Computed values

Y4CaBaO8 (F-43m, No. 216) was studied in HSE06+BSE, where its n_BSE(589 nm) equals 2.008. Within r²SCAN, the Zn2CaSrSi2(11-20) surface (P-3m1, No. 164) (10.5 Å slab) is found to have a specific surface energy of 1.14 J m⁻². A thin film exposing the (001) face of AlPd2 (ca. 15 Å thick) was studied in PBEsol, where its electron work function equals 4.88 eV. Within r²SCAN+D3(BJ)-ATM, a neutral Hf vacancy (next to 6 N) in Hf8C3N3S2 (P-3m1) (48-atom cell, from the pure elements) is found to have a defect formation enthalpy ΔHf of 1.93 eV. the L12 Fe3Ge(111) surface (8.3 Å slab) was studied in WC (remark: doubtful: it includes the strain energy of another functional's geometry), where its specific surface energy equals 1.83 J m⁻². Within BEEF-vdW, the MnInF3(100) surface (Ama2, No. 40) (4.1 Å slab) (remark: not the ground state) is found to have a conduction band minimum below the vacuum level of 3.10 eV. Within MACE-MPA-0 (machine-learned potential), Ga substituting for Hg in Cu2HgSiSe2Te2 (Fmm2) (1 in 4) is found to have a substitution energy E_sub of -0.10 eV. CsRbAuP (P21/m) was studied in HSEsol, where its calculated largest energy gap near the Fermi level equals 1.262 eV and its calculated occupied-unoccupied gap equals 1.262 eV. The (100) surface of SnSi4C (Imm2) (7.1 Å film) was studied in r²SCAN, where its average nearest-neighbor distance equals 2.145 Å, its height difference between the highest and lowest nuclei in the film equals 6.045 Å and its shortest interatomic distance equals 1.818 Å. Within PBEsol, GaIn3Sb3As (Pm, No. 6) is found to have a volume per atom of 33.2 A^3/atom. the MgBa2AsSb(100) surface (Cmc21, No. 36) (7.1 Å slab) was studied in HISS+SOC, where its IP equals 3.85 eV. Within r²SCAN, Hf6AlAs2 (P-62m) is found to have a formation enthalpy of -0.70 eV per atom. Within r²SCAN, Ti_Y (12-fold site) in Pt5Y2Si2 (P4/mmm, No. 123) (on 1 of 8 sublattice sites) is found to have a substitution energy E_sub of 1.32 eV. Neutral Vac_Fe (site 3 of 5) in Co3Fe5B8 (Pm, No. 6) (supercell of 32 atoms) was studied in HSE06, where its near-Fermi-level density of states (DOS, window half-width ≈ 0.4 eV) equals 0.233 states/eV per atom, its spin polarization near EF equals -15.89 %, its net spin magnetic moment per cell equals 26.16 Bohr magnetons and its largest atomic spin magnetic moment equals 2.708 Bohr magnetons. the GaCuZr(110) surface (F-43m, No. 216) (8.4 Å slab) was studied in LDA, where its electron work function equals 4.11 eV. the NbVO4(001) surface (P2/c, No. 13) (5.0 Å slab) was studied in PBEsol, where its specific surface energy equals 1.11 J m⁻². Sn8GaTlZn6Ba4 (I-42m, No. 121) was studied in r²SCAN, where its near-Fermi-level density of states (DOS, window half-width ≈ 0.4 eV) equals 0.259 states/eV per atom and its energy of mixing ΔE_mix (reference states: Ba2Zn3GaSn4 and Ba2Zn3TlSn4, both in space group P-4m2) equals -2.502 meV/atom. RbSbF3Br (P-1) was studied in HISS, where its calculated largest energy gap near the Fermi level equals 5.255 eV and its calculated occupied-unoccupied gap equals 5.255 eV. Within rVV10, Sn2O3 (R-3) is found to have a volume per atom of 17.3 A^3/atom. Within HSE06, the Rh6Nb7(10-11) surface (R-3m, No. 166) (8.9 Å slab) is found to have a near-Fermi-level density of states (DOS, window half-width ≈ 0.2 eV) of 0.856 states/eV per atom. V3O7 (Pmmn, No. 59) was studied in HSE06+D3(BJ) (remark: doubtful), where its calculated largest energy gap near the Fermi level equals 1.889 eV. In substituting for Al in K2H2AlOF5 (Cmcm) (1 in 4) was studied in PBEsol, where its substitution energy E_sub equals 4.59 eV. Within LDA, NiCoW2 (C2/m, No. 12) is found to have a near-Fermi-level density of states (DOS, window half-width ≈ 0.2 eV) of 1.052 states/eV per atom and an average Fermi velocity of 3.360 10⁵ m/s. Within LDA, FeIr3AgRh11 (P4/mmm) is found to have a near-Fermi-level density of states (DOS, window half-width ≈ 0.4 eV) of 1.277 states/eV per atom, a spin polarization near EF of -2.99 % and a largest atomic spin magnetic moment of 2.922 Bohr magnetons.